crystal	case	method	remark	result
0.25 ML O(hcp)/Ru(0001)-(2×2)	Cl atom (bonded to Si; one of 2 alike) of intact adsorbed Si(nPr)Cl3, coverage 0.99 per nm²	RPBE ΔSCF on r2SCAN+rVV10 geometries	its lab check passed, but had no case like this; at best metastable, as a reacted form is lower; the hole is probably overscreened in this small cell; a charge-transfer final state, so the main line may lie higher	Cl 2p3/2 core-level binding energy relative to E_F (calibrated against one experimental peak) 200.35 eV
bare Ir(111)	Cl atom (in Cl3OW; bonded to W, and to Ir of the surface; Cl-W 2.37 Å, Cl-surface Ir 2.45 Å) of reacted WOCl4 (split into Cl3OW (on Ir) and Cl (on Ir)), coverage 0.98 per nm²	PBEsol ΔSCF on r2SCAN+rVV10 geometries	its lab check passed, but had no case like this; other products may be lower	Cl 2p3/2 core-level binding energy relative to E_F (calibrated against one experimental peak) 198.93 eV
α-Al2O3 (0001) (hydroxylated, bridging OH: 15.3 nm⁻²)	Cl atom (in Cl2Zr; bonded to Zr) of the adsorbed product of the step O-H* + O-ZrCl3* → (O)2ZrCl2* + HCl (earlier: ZrCl4 binds at O-H and loses Cl as HCl), coverage 0.73 per nm²	HSE06 ΔSCF on r2SCAN+rVV10 geometries	its lab check passed, but had no case like this; the product may have lower forms	Cl 2p3/2 binding energy (referenced to the vacuum level of the adsorbate-free surface, calibrated to one measured line) 202.26 eV
Si0.5Ge0.5(100)(2×1) surface with one hydrogen atom bonded to each end of every dimer	Cl atom (bonded to Si of the surface) of reacted Cl2 (split into Cl (on Ge) and Cl (on Si)), coverage 0.82 per nm²	HSE06 ΔSCF on r2SCAN+rVV10 geometries	one random arrangement of the alloy; other products may be lower	Cl 2p3/2 binding energy (referenced to the vacuum level of the adsorbate-free surface, calibrated to one measured line) 203.79 eV
bare RuAl (110) substrate	Cl atom (in Cl4W; bonded to W, and to Ru of the surface) of reacted WCl6 (split into Cl4W (on Al and Ru) and 2 × Cl (on Al and Ru)), coverage 1.00 per nm²	PBEsol ΔSCF on r2SCAN+rVV10 geometries	its lab check passed, but had no case like this; other products may be lower	Cl 2p3/2 core-level binding energy relative to E_F (calibrated against one experimental peak) 198.85 eV
α-cristobalite SiO2(101) surface with 4.9 single silanol groups per nm²	Cl atom (in C3H7ClSi; bonded to Si; accepting an H bond from O) of the adsorbed product of the step O-Si(nPr)Cl2* + H → O-Si(nPr)Cl* + HCl (earlier: Si(nPr)Cl3 binds at O-H and loses Cl as HCl), coverage 0.61 per nm²	r2SCAN ΔSCF on r2SCAN+rVV10 geometries	its lab check passed, but had no case like this; the product may have lower forms	Cl 2p3/2 binding energy (referenced to the vacuum level of the adsorbate-free surface, calibrated to one measured line) 205.44 eV
bare AlN(10-10)	Cl atom (bonded to Al of the surface) of reacted SiH2Cl2 (split into ClH2Si (on Al and N) and Cl (on Al)), coverage 1.08 per nm²	PBEsol ΔSCF on r2SCAN+rVV10 geometries	its lab check passed, but had no case like this; other products may be lower	Cl 2p3/2 binding energy (referenced to the vacuum level of the adsorbate-free surface, calibrated to one measured line) 204.22 eV
uncovered (110) face of molybdenum	Cl atom (in AlCl; bonded to Al) of reacted AlCl3 (split into AlCl (on Mo) and 2 × Cl (on Mo)), coverage 0.89 per nm²	PBEsol ΔSCF on r2SCAN+rVV10 geometries	its lab check passed, but had no case like this; other products may be lower; a charge-transfer final state, so the main line may lie higher	Cl 2p3/2 core-level binding energy relative to E_F (calibrated against one experimental peak) 198.74 eV
Si(111), with one OH on each top Si atom	Cl atom (in ClMoO2; bonded to Mo) of the adsorbed product of the step O-H* + MoO2Cl2 → O-MoO2Cl* + HCl, coverage 0.87 per nm²	r2SCAN ΔSCF on r2SCAN+rVV10 geometries	its lab check passed, but had no case like this; an idealized termination; the product may have lower forms; less sure, as electrons probably drifted into a level that the hole pulls down	Cl 2p3/2 binding energy (referenced to the vacuum level of the adsorbate-free surface, calibrated to one measured line) 204.08 eV
TiSi2(001) (Strukturbericht C54, clean surface)	Cl atom (in AlCl3; bonded to Al, and to Ti of the surface; one of 3 alike) of reacted AlCl3 (inserted into a surface bond), coverage 0.64 per nm²	r2SCAN ΔSCF on r2SCAN+rVV10 geometries	its lab check passed, but had no case like this; the thin slab distorts; the surface is metastable, as it has a lower form; other products may be lower	Cl 2p3/2 core-level binding energy relative to E_F (calibrated against one experimental peak) 199.34 eV
hydroxylated m-HfO2(-111) with terminal and bridging OH coverages of 2.3 and 2.3 nm⁻²	Cl atom (bonded to Hf of the surface) of reacted HfCl4 (split into Cl3Hf (on Hf and O) and Cl (on Hf)), coverage 0.76 per nm²	PBEsol ΔSCF on r2SCAN+rVV10 geometries	its lab check passed, but had no case like this; other products may be lower	Cl 2p3/2 binding energy (referenced to the vacuum level of the adsorbate-free surface, calibrated to one measured line) 202.65 eV
Si3N4(10-10) (β phase, NH2: 4.5 nm⁻², NH: 4.5 nm⁻²)	Cl atom (in Cl3Hf; bonded to Hf) of the adsorbed product of the step N-H* + HfCl4 → N-HfCl3* + HCl, coverage 0.76 per nm²	r2SCAN ΔSCF on r2SCAN+rVV10 geometries	its lab check passed, but had no case like this; the product may have lower forms	Cl 2p3/2 binding energy (referenced to the vacuum level of the adsorbate-free surface, calibrated to one measured line) 203.79 eV
clean NiSi(010) (Pnma setting, b the shortest axis)	Cl atom (in Cl2Sn; bonded to Sn, and to 2 Ni of the surface) of reacted SnCl4 (split into Cl2Sn (on Ni and Si) and 2 × Cl (on Si)), coverage 0.89 per nm²	r2SCAN ΔSCF on r2SCAN+rVV10 geometries	its lab check passed, but had no case like this; the thin slab distorts; the surface is metastable, as it has a lower form; other products may be lower	Cl 2p3/2 core-level binding energy relative to E_F (calibrated against one experimental peak) 198.20 eV
InGaZnO4 (amorphous, bare surface)	Cl atom (bonded to B) of intact adsorbed BCl3, coverage 0.86 per nm²	PBEsol ΔSCF on r2SCAN+rVV10 geometries	its lab check passed, but had no case like this; one small patch, and a learned potential made the glass; partly dissociated, with a bond stretched by over 18%; at best metastable, as a reacted form is lower	Cl 2p3/2 binding energy (referenced to the vacuum level of the adsorbate-free surface, calibrated to one measured line) 205.17 eV
bare GaAs(110)	Cl atom (bonded to Ga of the surface) of the adsorbed product of the step HfCl4 → HfCl3* + Cl*, coverage 0.74 per nm²	r2SCAN ΔSCF on r2SCAN+rVV10 geometries	its lab check passed, but had no case like this; the product may have lower forms	Cl 2p3/2 binding energy (referenced to the vacuum level of the adsorbate-free surface, calibrated to one measured line) 202.87 eV
uncovered (110) face of tungsten	Cl atom (in ClMoO2; bonded to Mo) of the adsorbed product of the step MoO2Cl2 → MoO2Cl* + Cl*, coverage 0.88 per nm²	PBEsol ΔSCF on r2SCAN+rVV10 geometries	its lab check passed, but had no case like this; the product may have lower forms	Cl 2p3/2 core-level binding energy relative to E_F (calibrated against one experimental peak) 198.04 eV
SiO2 film on the Si(001) substrate	added Cl atom (bonded to 1 Si at 2.03 Å; 2.7 Å into the amorphous SiO2 from the interface) at a Si dangling bond (backed by three O) with added Cl (charge 0; 2.9 Å into the amorphous SiO2 from the interface) in a stack	r2SCAN ΔSCF on HSE06 geometries	atoms' shifts narrowly missed their lab check; one small model of the interface	Cl 2p3/2 binding energy relative to the Si valence band maximum, calibrated to one experimental peak 200.05 eV
clean (0001) surface of hexagonal La2O3	Cl atom (bonded to 3 La of the surface) of the adsorbed product of the step HfCl4 → HfCl3* + Cl*, coverage 0.83 per nm²	PBEsol ΔSCF on r2SCAN+rVV10 geometries	its lab check passed, but had no case like this; the product may have lower forms; a little less sure, as it converged slowly	Cl 2p3/2 binding energy (referenced to the vacuum level of the adsorbate-free surface, calibrated to one measured line) 202.51 eV
hydroxylated monoclinic ZrO2(-111), with 4.5 bridging OH per nm²	Cl atom (in ClMoO2; bonded to Mo) of the adsorbed product of the step O-H* + MoO2Cl2 → O-MoO2Cl* + HCl, coverage 0.75 per nm²	r2SCAN ΔSCF on r2SCAN+rVV10 geometries	its lab check passed, but had no case like this; the product may have lower forms	Cl 2p3/2 binding energy (referenced to the vacuum level of the adsorbate-free surface, calibrated to one measured line) 203.90 eV
bare NiAl (110) substrate	Cl atom (bonded to Ni and 2 Al of the surface) of reacted PCl3 (split into P (on Al and Ni) and 3 × Cl (on Al and Ni)), coverage 1.08 per nm²	PBEsol ΔSCF on r2SCAN+rVV10 geometries	its lab check passed, but had no case like this; other products may be lower	Cl 2p3/2 core-level binding energy relative to E_F (calibrated against one experimental peak) 198.89 eV
clean bixbyite In2O3(111) surface	Cl atom (bonded to 3 In of the surface) of the adsorbed product of the step MoO2Cl2 → MoO2Cl* + Cl*, coverage 0.56 per nm²	r2SCAN ΔSCF on r2SCAN+rVV10 geometries	its lab check passed, but had no case like this; the product may have lower forms	Cl 2p3/2 binding energy (referenced to the vacuum level of the adsorbate-free surface, calibrated to one measured line) 204.54 eV
clean CoSi2(111) with the surface stacking sequence Si/Co/Si	Cl atom (in Cl2W; bonded to W, and to Si of the surface) of reacted WCl5 (split into Cl2W (on Co and Si), 2 × Cl (on Si) and Cl (on Co and Si)), coverage 0.91 per nm²	r2SCAN ΔSCF on r2SCAN+rVV10 geometries	its lab check passed, but had no case like this; other products may be lower	Cl 2p3/2 core-level binding energy relative to E_F (calibrated against one experimental peak) 198.61 eV
bare Cu2O (111) substrate	Cl atom (bonded to Cu of the surface) of reacted HCl (split into Cl (on Cu) and H (on O)), coverage 0.81 per nm²	r2SCAN ΔSCF on r2SCAN+rVV10 geometries	its lab check passed, but had no case like this; another termination may be more stable; the surface is metastable, as it has a lower form; includes a rearrangement of the slab; other products may be lower	Cl 2p3/2 binding energy (referenced to the vacuum level of the adsorbate-free surface, calibrated to one measured line) 203.06 eV
p(2×2) asymmetric-dimer reconstruction of clean Ge(100)	Cl atom (bonded to Ge of the surface) of reacted SiHCl3 (split into Cl2HSi (on Ge) and Cl (on Ge)), coverage 0.78 per nm²	PBEsol ΔSCF on r2SCAN+rVV10 geometries	its lab check passed, but had no case like this; other products may be lower	Cl 2p3/2 binding energy (referenced to the vacuum level of the adsorbate-free surface, calibrated to one measured line) 203.11 eV